{"compound": "silicon dioxide", "space_group": "Ibam", "system": "iridium dopant on a silicon site (Ir_Si) (site 1 of 2), 8.33% Ir-doped", "method": "GW (G0W0 from r²SCAN)", "calculated widest gap near the Fermi level [eV]": 3.685, "calculated gap between filled and empty levels [eV]": 3.685, "measured": "undoped SiO2 (quartz, P3121): band gap 9.3 eV (single crystal, 298 K, indirect)"}
{"compound": "ZrO2", "space_group": "P42/nmc", "system": "Ag substituting for Zr, 12.5% Ag", "method": "GW (G0W0 from HSE06)", "calculated widest gap near the Fermi level [eV]": 3.080, "calculated gap between filled and empty levels [eV]": 1.775, "measured": "undoped ZrO2 (tetragonal, P42/nmc): band gap 5.8 eV"}
{"compound": "MgSnSb2", "space_group": "I-42d", "method": "DFT-HSE06", "calculated widest gap near the Fermi level [eV]": 1.049, "calculated gap between filled and empty levels [eV]": 1.049}
{"compound": "CaAl2B2O7", "space_group": "R32", "system": "Ga substituting for Al, 1 in 8", "method": "DFT-HSE06", "calculated widest gap near the Fermi level [eV]": 6.411, "calculated gap between filled and empty levels [eV]": 6.411}
{"compound": "FrK2F3", "space_group": "P-3m1", "system": "chlorine dopant on a fluorine site (Cl_F) (next to 6 K), 3.7% Cl-doped", "method": "DFT-r2SCAN", "calculated widest gap near the Fermi level [eV]": 5.655, "calculated gap between filled and empty levels [eV]": 5.655}
{"compound": "LiAl5O8", "space_group": "P4332", "system": "neutral Al-on-Li antisite, 56-atom cell", "method": "DFT-HSE06", "calculated widest gap near the Fermi level [eV]": 6.696, "calculated gap between filled and empty levels [eV]": 0.000}
{"compound": "RbKAuSb", "space_group": "Amm2", "method": "DFT-HSE06", "calculated widest gap near the Fermi level [eV]": 1.510, "calculated gap between filled and empty levels [eV]": 1.510}
{"compound": "Sn2As2Se5", "space_group": "P-3m1", "system": "copper dopant on a tin site (Cu_Sn), on 1 of 8 sublattice sites", "method": "rVV10", "calculated widest gap near the Fermi level [eV]": 0.248, "calculated gap between filled and empty levels [eV]": 0.000}